Computed values

crystal, symmetry, method, result
ScAl4As5, "I-4, #82", TASK, hole effective mass (harmonic mean over directions) 0.655 m₀
Zr4TiAg, P4/mmm, PET-OMat-S (machine-learned potential), "elastic stiffness c44 53.61 GPa; Poisson's ratio (Voigt–Reuss–Hill average) 0.338; polycrystalline longitudinal elastic wave velocity vl 4.503 km/s; speed of sound (shear waves, polycrystal) 2.228 km/s; Debye temperature (elastic) 268.9 K"